Calculated properties

HfZrTiN₃ (space group P3m1, no. 156), (112̄0) slab, film thickness 9.4 Å by r2SCAN => mean NN distance 2.119 Å, height difference between the highest and lowest nuclei in the film 7.850 Å, smallest interatomic separation 1.985 Å
arsenopyrite FeAsS, (100) slab, film thickness 15.6 Å by PBEsol (remark: doubtful) => IP 4.79 eV
LiRuGa₂ (space group Fm3̄m, no. 225), (110) slab, film thickness 10.7 Å by PBEsol => density of electronic states g(E) within roughly 0.2 eV on either side of the Fermi level 0.465 states/eV per atom
Lu₄S₅O (space group C2, no. 5), (100) slab, film thickness 14.7 Å by r2SCAN => IP 5.83 eV